Simulation summary

- tetragonal ordered Ta$_{0.5}$Nb$_{0.5}$C (#123): DFT (LDA) volume 11 Å³/atom
- YSc2In2N5 (Cm), -3% biaxial strain in the (001) plane: DFT (PBE) volume 12 Å³/atom
- triclinic Fe$_2$NaGe$_3$O$_9$ (#2): PBE+U volume 13 Å³/atom
- rhombohedral ordered NbSTe$_{0.5}$Se$_{0.5}$ (#160), -0.75% (0001) biaxial strain: PBE+D3(BJ) volume 20 Å³/atom
- In7AlAs6Sb2 (Pm): BLYP volume 33 Å³/atom
- Ta2Rh (I4/mcm): BLYP volume 18 Å³/atom
- rhombohedral SbFeO$_3$ (#160): MACE-MPA-0 (machine-learned potential) (remark: not the ground state) volume 14 Å³/atom
- hexagonal GaCo$_3$NbTa (#187), -1.6% uniaxial strain parallel to [0001]: PET-OMat-S (machine-learned potential) volume 13 Å³/atom